Computed values

Crystal; Method; Interfacial energy [J/m²]
Y₃Si₅/Si (100) interface, with segregated Se; r²SCAN; 0.68
CoSi2 on BeTe(110); r²SCAN; 1.68
Sc₅Si₃/6H-SiC (0001̄) interface; r²SCAN; 1.35
Hf on Ge(001); r²SCAN; -0.98
MgEr/InAlP₂ (001) interface; r²SCAN; -1.98
Ni₃Si/Si (100) interface, with segregated In; r²SCAN; 0.81
TiS/CdZnTe₂ (001) interface; r²SCAN; 0.77
YIr/AlN (0001) interface; r²SCAN; 1.46
HfNi2Si2 on InAlAs2(001); r²SCAN; 0.87
ErS on ZnSe(110); r²SCAN; -0.49
NiSi₂/Si (111) interface, with segregated F; r²SCAN; -0.44
YS/AlAs (001) interface; r²SCAN; 0.21
Au/CdS (0001̄) interface; r²SCAN; 0.54
RhSn/diamond (111) interface; r²SCAN; 3.94
Mo₈P₅/InAlAs₂ (001) interface; r²SCAN; 1.14
LaB₆/ZnO (0001̄) interface; r²SCAN; -0.72